Calculations on VAg₂KS₄ (I-42m, no. 121) with HSE06 yield a calculated smallest direct gap of 0.63 eV.

Calculations on GaRhO3 (R-3) with HSE06 yield a calculated bandgap energy of 3.35 eV.

With r2SCAN, we obtain for a Sn₄Pt₅Zr₄(111) slab (P-43m, no. 215) a γ_surf of 1.44 J/m2.

With r²SCAN+U+rVV10, we obtain for a TcMoCsO₇(001) slab (Pma2, no. 28) a γ_surf of 0.12 J/m2.

With the study of adsorption in BEEF-vdW (on RPBE's structures), we obtain for a PdFe₃(110) slab (Fm-3m, no. 225) a standard deviation of the oxygen adsorption energy over the BEEF-vdW ensemble of 0.22 eV, a standard deviation of the nitrogen adsorption energy over the BEEF-vdW ensemble of 0.30 eV and a σ_BEEF-vdW(ΔE_ads(N) − ΔE_ads(O)) of 0.23 eV.

With r2SCAN, we obtain for Zr7SnO16 (P-1) a formation energy of -3.49 eV/atom.

Calculations on a Ta₄ZnMgO₁₂(010) slab (Cmmm, no. 65) with r2SCAN yield a VBM depth below vacuum of 7.99 eV.

Calculations on a neutral Bi vacancy in AlBiS₂ (P2/c, no. 13) with r2SCAN yield a change in total supercell magnetisation on introducing a vacancy of 0.00 Bohr magnetons.